Computed values

We ran PET-OMAD-S (machine-learned potential) on Y₂Pt₃PdZn₂ [No. 156] and found that its shear modulus (Hill average) is 42.76 GPa, its Young's modulus (Hill average) is 115.1 GPa, its elastic constant C11 is 189.5 GPa, its elastic constant C12 is 108.2 GPa, its elastic constant C13 is 85.31 GPa and its elastic constant C33 is 184.8 GPa.